{"formula": "bare (100)-oriented TiN surface", "case": "ordered monolayer of the carboxylic acid C19H38O2 (R-COOH → RCOO* + ½ H2, R = octadecyl), coverage 3.2 molecules nm⁻², 2 per surface cell", "xc": "r²SCAN+rVV10 on rev-vdW-DF2 geometries", "remark": "this kind of calculation missed its lab check; such changes were mostly too negative", "change in work function on coating [eV]": 0.27}